Computed values

Formula  Symmetry  Functional  Result
AuPt3La2Sb4  P-4m2  r2SCAN  plasma frequency 3.72 eV; rms Fermi velocity 6.65 ×10⁵ m/s; resistivity times mean free path 24.7 ×10⁻¹⁶ Ω m²; lowest plasma frequency 2.72 eV; highest plasma frequency 4.13 eV; resistivity times mean free path along best axis 19.8 ×10⁻¹⁶ Ω m²
Ag3O8C2  P2_1/c  HSE06  calculated band gap 0.9 eV
Co2Sc3Si3  Cmcm  r2SCAN  formation energy -0.8 eV/atom
CrBiCaO5  Pbca  r2SCAN+U  mean Bader basin volume (Ca) 11.9 Å³; mean Bader basin volume (Bi) 21.2 Å³; mean Bader basin volume (Cr) 7.6 Å³; mean Bader basin volume (O) 15.2 Å³
Ca5Ge2As  I4/mcm  r2SCAN  mean Bader basin volume (Ca) 16.2 Å³; mean Bader basin volume (Ge) 38.2 Å³; mean Bader basin volume (As) 48.2 Å³
Sn2CuEu  Cmcm  r2SCAN  field gradient Vzz (Eu) 3.95 ×10²¹ V/m²; field gradient's asymmetry (Eu) 0.68; quadrupole coupling size (Eu) 86.3 MHz; highest NQR line (Eu) 24.1 MHz; field gradient Vzz (Cu) -0.92 ×10²¹ V/m²; field gradient's asymmetry (Cu) 0.45
Ti4Ta3  P21/m  r2SCAN  states at Fermi level with spin-orbit coupling 1.17 per eV per atom; cohesive energy with spin-orbit coupling 5.81 eV/atom
IrFe6Ge  R-3m  r2SCAN  states at the Fermi level per eV per atom of its element (Fe 3d) 0.65; states at the Fermi level per eV per atom of its element (Ir 5d) 0.26; states at the Fermi level per eV per atom of its element (Ge 4s) 0.064; states at the Fermi level per eV per atom of its element (Ge 4p) 0.26